First-principles data

ZrW2O8 (zirconium tungstate) (space group No. 2), (001)-oriented surface / band alignment in G0W0 (on r2SCAN's bands) / ionisation energy by G0W0: 9.99 eV / electron affinity by G0W0 at the most stable face: 6.76 eV